crystal, system, functional, remark, result
the reaction cyclo[CH2CH2CH2CHCH]* → cyclo[CH2CH2CHCHCH]* + H* on Al-terminated NiAl(100), -, optB88-vdW//rev-vdW-DF2, not checked against measurements, reaction energy (each species adsorbed separately) -0.38 eV
"NbSi2(10-12) surface reaction SiH2I2* → SiH2I* + I* (Si-terminated slab, 13.7 at./nm² of preadsorbed Si)", supercell area of 1.53 nm², RPBE//rev-vdW-DF2, the layer has a lower arrangement that the search missed; it binds differently on the clean surface, "energy of the transition state less that on the clean surface, both relative to the gas 1.02 eV"